Simulation summary

formula  system  theory  remark  result
subsurface interstitial P under the Si-terminated C49-TiSi2(021) surface  axes a < c < b, 1.2 P atoms/nm², most stable site up to 2.37 Å deep  rev-vdW-DF2  this method missed its lab check on pure metals; the real surface would probably be partly covered by its own adatoms; a host atom moved far off its site; metastable, as a structure with a displaced host atom lies over 1 eV lower  E_abs(P) vs. PH3(g) − 3/2 H2(g) (exothermic if < 0) 2.32 eV; relative energy vs. surface P 3.57 eV
subsurface interstitial F under the Rh(110) surface  1.6 F atoms/nm², most stable site 2.15 to 4.3 Å deep  r2SCAN+rVV10 on rescaled rev-vdW-DF2 geometries  the same calculation in rev-vdW-DF2 missed its lab check on pure metals  solution energy E_sol of F relative to HF(g) − ½ H2(g) (E_sol < 0 exothermic) 5.12 eV; relative energy vs. surface F 5.49 eV
subsurface interstitial F under the Si/Ti-terminated TiSi(210) surface  axes b < c < a, 1.0 F atoms/nm², most stable site 2.15 to 4.3 Å deep  rev-vdW-DF2  this method missed its lab check on pure metals  solution energy E_sol of F relative to HF(g) − ½ H2(g) (E_sol < 0 exothermic) 1.72 eV; relative energy vs. surface F 3.23 eV
F at a subsurface interstitial site of Si-terminated ZrSi2(021)  axes c < a < b, 1.6 F atoms/nm², most stable site up to 2.58 Å deep  r2SCAN+rVV10 on rescaled rev-vdW-DF2 geometries  the same calculation in rev-vdW-DF2 missed its lab check on pure metals  solution energy E_sol of F relative to HF(g) − ½ H2(g) (E_sol < 0 exothermic) 0.95 eV; relative energy vs. surface F 2.50 eV
B at a subsurface interstitial site of Si-terminated NbSi2(10-12)  1.0 B atoms/nm², most stable site up to 2.15 Å deep  rev-vdW-DF2  this method missed its lab check on pure metals  E_abs(B) vs. BH3(g) − 3/2 H2(g) (exothermic if < 0) -0.97 eV; relative energy vs. surface B 0.21 eV
subsurface interstitial P under the Mo(111) surface  1.9 P atoms/nm², most stable site 2.15 to 4.3 Å deep  r2SCAN+rVV10 on rescaled rev-vdW-DF2 geometries  the same calculation in rev-vdW-DF2 missed its lab check on pure metals; run without spin, though it may be magnetic; metastable, as a structure with a displaced host atom lies over 1 eV lower  E_abs(P) vs. PH3(g) − 3/2 H2(g) (exothermic if < 0) 3.26 eV; relative energy vs. surface P 5.98 eV
S at a subsurface interstitial site of Si-terminated IrSi(011)  axes b < a < c, 1.3 S atoms/nm², most stable site 2.15 to 4.3 Å deep  BEEF-vdW on rescaled rev-vdW-DF2 geometries  the same calculation in rev-vdW-DF2 missed its lab check on pure metals; a whole plane shifted sideways, so it may depend on the slab's size  S incorporation energy referenced to gaseous H2S minus H2 (negative means exothermic) 2.79 eV; relative energy vs. surface S 3.84 eV
F absorbed interstitially just under the (110) surface of Nb  1.6 F atoms/nm², most stable site up to 2.15 Å deep  r2SCAN+rVV10 on rescaled rev-vdW-DF2 geometries  the same calculation in rev-vdW-DF2 missed its lab check on pure metals  solution energy E_sol of F relative to HF(g) − ½ H2(g) (E_sol < 0 exothermic) 1.20 eV; relative energy vs. surface F 3.52 eV
O in a subsurface interstitial site below the Ni-terminated (100) face of Ni2Si in the δ phase  axes b < a < c, 1.9 O atoms/nm², most stable site 2.15 to 4.3 Å deep  BEEF-vdW on rescaled rev-vdW-DF2 geometries  the same calculation in rev-vdW-DF2 missed its lab check on pure metals; the clean slab may be magnetic  O incorporation energy referenced to gaseous H2O minus H2 (negative means exothermic) 2.56 eV
Cl absorbed interstitially just under the (10-10) surface of Ru  1.4 Cl atoms/nm², most stable site 2.15 to 4.3 Å deep  r2SCAN+rVV10 on rescaled rev-vdW-DF2 geometries  the same calculation in rev-vdW-DF2 missed its lab check on pure metals; metastable, as a structure with a displaced host atom lies over 1 eV lower  solution energy E_sol of Cl relative to HCl(g) − ½ H2(g) (E_sol < 0 exothermic) 7.39 eV; relative energy vs. surface Cl 9.22 eV